Mg-Zr-Ir-Al compound MgZrIrAl (No. 216); BLYP; ΔHf: -0.71 eV per atom
InGa₂BAs₂P₂ (No. 8); MS1; ΔHf: -0.15 eV per atom
Ge3BiGaTe6 (R3m); LDA; ΔHf: -0.11 eV per atom
In2Sc3P4N (Cm); r²SCAN+D3(BJ); ΔHf: -0.97 eV per atom